In the lab, bulk FePd3 (Pm-3m) shows a band gap of 0 eV (a metal, no gap). DFT-r2SCAN gives the (311) surface of L12 FePd3 in Pm-3m (5.8 Å film) a calculated E_gap of 0.0 eV. r²SCAN+rVV10 gives a phosphorus-for-polonium substitution in Ba2CdPoO6 in Fm-3m (1 in 4) an energy of substitution of -2.6 eV. DFT-PBEsol predicts that the (11-20) surface plane of titanium molybdenum aluminum carbide (TiMoAlC) in P63mc (4.5 Å film) has a surface energy σ of 2.8 J m⁻². PET-MAD-S 1.6 (machine-learned potential) gives lanthanum indium germanide (La3InGe) in Fmmm a Voigt–Reuss–Hill shear modulus of 25.63 GPa, an E_VRH of 66.34 GPa, a highest Gamma-point phonon wavenumber of the calculated cell of 172.9 cm-1, a Hill-averaged Poisson ratio of 0.294, a longitudinal sound speed in the polycrystalline material of 3.602 km/s and a vt (polycrystal) of 1.945 km/s.